DFT results

We ran HISS on interstitial oxygen near the interface of SiO2 with Si0.5Ge0.5(001) pseudomorphically strained to Si (0.9 Å into the Si0.5Ge0.5 from interface 2, bonded to 1 Ge + 1 Si at charge 0, bonded to 2 Si at charge -2) (remark: one site in one model; shallow levels aren't counted) and found that its stable charge state for E_F from E_V to E_C in Si0.5Ge0.5 is 0.00 e.